DFT results

formula & functional & remark & shortest distance to an Pt atom at the most stable adsorption site [Å] & adatom height at the lowest-energy site, relative to the outermost atom of the clean surface [Å] & Bader charge in the ground-state adsorption site [e] & unsigned Hirshfeld spin moment of the adatom in its ground-state adsorption site [Bohr magnetons] \\
\hline
one adsorbed Ta atom on an Pt(100) substrate & r2SCAN+rVV10 & the adatom is metastable, as it's lower once it enters or rearranges the surface & 2.44 & 1.50 & 1.55 & 0.00 \\